Calculated properties

| Compound | Case | Theory | Remark | Result |
|---|---|---|---|---|
| a free-standing (110) film of 16 cation layers cut from rock salt (Fm-3m) GaN | bare | r2SCAN+rVV10 | not checked against measurements | effective coordination number (ECoN) of cation layer 7, counted from the surface (average of the two surfaces) 6.0; effective coordination number (ECoN) of cation layer 8, counted from the surface (average of the two surfaces) 6.0 |
| surface reaction SiI3N(C(CH3)(NCH(CH3)2))(CH(CH3)2)(ads) → SiI2N(C(CH3)(NCH(CH3)2))(CH(CH3)2)(ads) + I(ads) on CoSi2(111) (Si termination) | - | harmonic transition-state theory on r2SCAN+rVV10//rev-vdW-DF2 | the same calculation in rev-vdW-DF2 missed its lab check on barriers | lg(k_rev/s⁻¹) at 300 °C, site-normalised, unit coverages -10.0; log10 of the reactive sticking probability at 300 °C -4.9 |
| α-quartz SiO2 | substitutional Hg on the Si site (HgSi), most favourable atomic arrangement for each defect charge | HSE06 | a doubtful state; depends on the cell's size; not checked against measurements | P_min (q = 0), lowest principal value of the elastic dipole tensor P_ij (P > 0 for expansion) -6.1 eV; second-largest principal component of the elastic dipole tensor for charge state 0 (positive if the defect expands the lattice) 10.9 eV; largest principal value of the elastic dipole tensor in charge state 0 (positive for lattice expansion) 20.2 eV |
| ferroelectric orthorhombic (Pca2_1) HfO2 with 1.56% uncompensated oxygen vacancies (per O site) | zero stress, Hf32O63 supercell, homogeneous switching with the polar and spacer layers exchanging roles | r²SCAN | the same calculation in r2SCAN+rVV10 missed its lab check; another path to the same state is lower; real films switch at far lower fields | ideal coercive field from the steepest point of the switching energy profile, forward 18.3 MV/cm; backward intrinsic coercive field (maximum-slope estimate from the switching path) 14.3 MV/cm |
| rearranged clean β-Ga2O3(010) + 10.2 H(ads) per nm² | reaction 1/2 H2(g) → H(surface), surface area of 1.37 nm² per cell | RPBE//r2SCAN+rVV10 | not checked against measurements; a rebuilt layer, which a real surface needn't reach | cumulative average reaction energy up to this coverage, starting from zero -0.30 eV; mean energy of reaction for raising the coverage from 7.3 per nm² to this value -0.18 eV |
| gas-phase reaction SnCl3(acac) → SnCl2(acac) + Cl | acac: acetylacetonato | PBE0-D3(BJ) | - | Sn-Cl bond length to the leaving ligand in the reactant 2.334 Å; summed Wiberg-Mayer bond order to the departing ligand 0.77; relaxed stretching force constant of the bond being broken 208 N/m; Bader charge of the leaving ligand in the reactant -0.57 e; electronic bond dissociation energy without fragment relaxation 355 kJ/mol |
| gas-phase protolysis Ru(EtCp)2 + HCl → Ru(EtCp)Cl + EtCpH | EtCpH: 1-ethylcyclopentadiene | PBE0-D3(BJ)//ωB97X-D3(BJ) | the same calculation in ωB97M-V missed its lab check on activation energies; the saddle lies below the separated products | enthalpy of activation at 298 K (singlet pathway, from separated reactants) 124.5 kJ/mol |
| bare (110) face of tungsten | reaction Hf(NMe2)4 → Hf(NMe2)3* + NMe2* (Hf(NMe2)4 = tetrakis(dimethylamido)hafnium) at a full inhibitor layer of p-toluidine (bound by toluidine → C7H8N* + ½ H2; 2.0 per nm²), A = 1.48 nm², P = 10 Pa | transition-state theory on r2SCAN+rVV10 | not checked against measurements; an unconfirmed saddle; the inhibitors move aside, over an unknown barrier; with estimated vibrations | log10 of the prefactor of the reaction from the adsorbed state in s⁻¹ at 250 °C 8.2; lg(k/s⁻¹) for the reaction starting from the adsorbed state, 250 °C -13.1 |
| gas-phase dissociation BMe2(NH2) → BMe(NH2) + CH3 | - | B2GP-PLYP-D3(BJ)//ωB97X-D3(BJ) | not checked against measurements | BDE(0 K) 4.34 eV |
| amorphous InGaZnO4 surface with an OH density of 6.9 nm⁻² | reaction MoO2Cl2 → MoO2Cl* + Cl* at a full inhibitor layer of (dimethylamino)trimethylsilane (bound by SiMe3(NMe2) + H* → SiC3H9* + C2H7N; 3.4 per nm²), less one molecule per cell,, A = 1.16 nm², P = 10 Pa | transition-state theory on ωB97M-V//r2SCAN+rVV10 | not checked against measurements; one patch of a glass that a learned potential made; the slab has a lower form; with estimated vibrations | log10 of the site-normalized forward reaction rate in s⁻¹ at 400 °C, treating the reaction as irreversible 4.2 |
| hexagonal close-packed Ti | Ti vacancy migration, path: a nearest-neighbour hop in the basal plane | RPBE | the same calculation in PBEsol missed its lab check | volume of migration, defined as +∂E_m/∂p -1.5 Å^3; strain derivative of the migration barrier for biaxial strain in the (001) plane (tensile positive) 9 meV/%; smallest signed change in migration barrier per unit tensile strain over all orientations, uniaxial stress along [100] -48 meV/%; (∂E_m/∂ε)_max over orientations, uniaxial stress along [100], tension positive 74 meV/% |
| reaction CoO(Cp)* → Co(Cp)* + O* on Co(0001) | - | harmonic transition-state theory on RPBE//rev-vdW-DF2 | the barrier may be too low, as DFT didn't follow the whole path; the barrier may be far too high, as the path may not begin at the reactant's lowest pose | decadic logarithm of the forward rate coefficient in s⁻¹ at 200 °C -1.8; decadic logarithm of the forward rate coefficient in s⁻¹ at 300 °C 0.7; decadic logarithm of the forward rate coefficient in s⁻¹ at 400 °C 2.4; lg(k_rev/s⁻¹) at 300 °C, site-normalised, unit coverages -0.2 |